First-principles data

Q: What does anisotropic Eliashberg theory in r2SCAN give for Sc3Nb4C3N4 (R-3m) (spin-orbit: if heavy)?
A: The T_c (anisotropic Eliashberg, r2SCAN, any SOC correction included) is 14.3 K.

Q: What does r²SCAN give for CdIn (I41/a)?
A: The compression modulus is 43 GPa.

Q: What does r²SCAN give for Ir2VTaGe2 (I-42d)?
A: The compression modulus is 208 GPa.

Q: What does r2SCAN+rVV10 with the gap of HSE06, with independent particles give for Ge3TeSe2 (Pnma)?
A: The imaginary part of the film's refractive index at 365 nm is 2.30 and the film RI at 365 nm is 4.13.

Q: What does r²SCAN give for Zn2LaNaO4 (P2_1/c)?
A: The compression modulus is 93 GPa.

Task: estimate the r²SCAN result for Be3Ni3P (R3m).
Answer: shear modulus 91 GPa and Young's modulus (Y) 233 GPa

Q: What does r²SCAN give for Ti4Mg3CaO12 (R3)?
A: The heat of formation is -3.27 eV/atom.

Task: estimate the HSEsol result for MgSi4C4 (R-3m).
Answer: theoretical bandgap 2.31 eV